Simulation summary

formula; space group; system; functional; remark; result
double perovskite RuNiLa₂O₆; -; -; DFT-PBEsol; -; "D(E) averaged from about 0.4 eV below to about 0.4 eV above E_F 0.429 states/eV per atom; spin polarization near the Fermi level -62.56 %; largest on-site spin moment 1.492 μB"
NaCsPH; P3m1; -; DFT-r2SCAN; -; "a-axis length 5.105 angstrom; unit-cell parameter c 4.884 angstrom"
InGa7P5As3; Cm; neutral P vacancy (site 5 of 5), 32-atom cell, from the pure elements; DFT-HSE06; doubtful: it includes the strain energy of another functional's geometry; formation energy 3.50 eV
NbCr2Mn3Ru6; C2/m; -; PBEsol+DMFT; -; calculated bandgap energy 0.00 eV